Formula, Symmetry, System, Theory, Remark, Result
amorphous InGaZnO4 of low density (5.53 g/cm³), -, "O atom (bonded to 2 In and 2 Zn at 2.04 to 2.19 Å), defect-free, quenched sample 3", DFT (r2SCAN), such values missed their lab check; a learned potential made the glass, quadrupole coupling C_Q of ¹⁷O 3.03 MHz; field-gradient asymmetry η 0.67
amorphous SiO₂ film surface with an areal OH density of 4.1/nm², -, "reaction [C2F3O2]* + Ru(tmm)(CO)3 → [C2F3O2]Ru(tmm)(CO)2* + CO (Ru(tmm)(CO)3 = tricarbonyl(trimethylenemethane)ruthenium) at a full inhibitor layer of CF3COOH (bound by CF3COOH + OH* → C2O2F3* + H2O; 3.4 per nm²), at a gas pressure of 10 Pa, in a 1.45 nm² simulation cell", transition-state theory on rev-vdW-DF2//r2SCAN+rVV10, not checked against measurements; an unconfirmed saddle; one patch of a glass that a learned potential made; the slab has a lower form; with estimated vibrations, "log10 of the net rate per site in s⁻¹, ignoring competing reactions (150 °C) -18.6; log10 of the net rate per site in s⁻¹, ignoring competing reactions (250 °C) -15.4; log10 of the net rate per site in s⁻¹, ignoring competing reactions (350 °C) -13.2"
HfO2, P21/c, "baddeleyite structure, axes a < b < c, β = 100°, in tension along [010], other stresses relaxed", DFT (r2SCAN), -, Young's modulus (at small strain) 276 GPa